Calculated properties

| compound | symmetry | case | functional | remark | result |
|---|---|---|---|---|---|
| Bi2S2Se | - | I_Se in a sheet, 1-in-7 replacement | rMS-RPBEl | doubtful: it includes the strain energy of another functional's geometry | ΔE_sub 1.09 eV |
| V2Al3 | P4132 | - | OFR2 | doubtful: it includes the strain energy of another functional's geometry | ΔHf -0.16 eV atom⁻¹ |
| trigonal AlInScN3 | P3m1 | Pb_In (site 1 of 2), 1-in-6 replacement | r2SCAN | - | ΔE_sub 2.34 eV |
| Mg4Zn4S7Se | Pm | neutral Zn vacancy (site 3 of 4), 32-atom cell | HSE06 | - | computed widest band gap in the vicinity of the Fermi level 1.683 eV; computed HOMO-LUMO energy gap ΔEHL 0.771 eV; total spin magnetic moment of the cell 2 μB; maximum local spin moment 0.404 μB |
| cubic Cu3AsS4 | P-43m | - | HSE06 | - | density of electronic states g(E) within roughly 0.4 eV on either side of the Fermi level 0.138 states/eV per atom |
| In3Se2 | C2/m | - | r2SCAN | - | density of electronic states g(E) within roughly 0.4 eV on either side of the Fermi level 0.282 states/eV per atom |
| rhombohedral InZrSeS | R3m | - | PET-OMat-S (machine-learned potential) | - | Voigt–Reuss–Hill shear modulus 15.40 GPa; Young's modulus E in the Hill approximation 39.37 GPa; C11 85.74 GPa; C12 24.76 GPa; C13 11.34 GPa; C33 33.20 GPa |
| monoclinic CuPd8La3 | Cm | neutral V_La (next to 1 Cu, 3 La and 12 Pd), 36 atoms per supercell, pure elements as reference | r²SCAN-L | doubtful: it includes the strain energy of another functional's geometry | ΔEf 2.19 eV |
| H6Cd2SeSBr6 | P1 | - | MACE-MPA-0+D3(BJ) (machine-learned potential) | - | average volume per atom 23.9 A^3/atom |
| Sr2Ir2CuSi3 | Amm2 | (010) surface, 10.5 Å film | r2SCAN | - | surface energy γ 1.31 J/m2 |
| trigonal SnW2NbS8 | P3m1 | - | HSE12s+SOC | - | density of electronic states g(E) within roughly 0.4 eV on either side of the Fermi level 0.197 states/eV per atom |
| rhombohedral CdLi4P2 | R-3m | neutral P_Cd, 28 atoms per supercell, pure elements as reference | PBEsol+D3 | - | ΔEf 0.13 eV |